{"formula": "Ti4V7Al", "sg": "P-3m1, no. 164", "xc": "r²SCAN", "shear modulus [GPa]": 63, "Young's modulus of elasticity [GPa]": 161}
{"formula": "TiVN2", "sg": "Pmmn, no. 59", "xc": "r²SCAN", "magnetization M [μB/atom]": 0.0}
{"formula": "Co2Pd14S7", "sg": "Fmm2, no. 42", "xc": "GGA-PBEsol", "formation energy [eV atom⁻¹]": -0.3}
{"formula": "Bi2CrS4", "sg": "C2/m, no. 12", "xc": "r²SCAN+rVV10", "formation energy [eV atom⁻¹]": -0.6}